First-principles data

YScO₃ (yttrium scandium oxide) (Imma) by DFT (r2SCAN) => energy relative to the R-3c structure -28.66 meV/atom